Simulation summary

Ca2Al3Ga5 (space group P2)
functional: DFT-r2SCAN
remark: doubtful
ΔE relative to the C222 configuration: 57.40 meV atom⁻¹